First-principles data

Task: estimate the DFT (r2SCAN) result for a Ga atom (neighbours O at 1.86, 1.89, 1.94, 2.07 and 2.08 Å; nearest metal Ga at 3.05 Å; 2.65 Å from the defect) at interstitial H (charge +1; as a hydroxyl; nearest metals Ga at 2.4 Å, Ga at 2.7 Å, Zn at 2.7 Å, Ga at 2.8 Å and Ga at 3.2 Å) in amorphous InGaZnO₄ (remark: such values missed their lab check; a learned potential made the glass; includes a lasting rearrangement of the glass; the sign means little, as η is near 1).
Answer: ⁷¹Ga QCC (C_Q) 30.4 MHz and EFG asymmetry parameter η 0.92

Q: What does DFT (r2SCAN) give for an In atom (bonded to 7 O; 2.66 Å from the defect) at an O vacancy holding two H (charge +2; as one H on metal and a hydroxyl; the missing O was bonded to 4 In; nearest metals In at 2.1 Å, In at 2.2 Å, In at 2.3 Å, In at 2.6 Å and In at 3.6 Å) in amorphous InGaO_x (In/Ga = 2/1) (remark: not checked against measurements; a learned potential made the glass; without the cell's charged background, about 0.2 eV higher per unit of positive charge; with the core hole its sign may differ)?
A: The initial-state indium 1s core-electron binding energy minus its mean value in the film without defects is -0.12 eV and the initial-state chemical shift of the In 1s XPS binding energy from the same atom's defect-free value is 0.20 eV.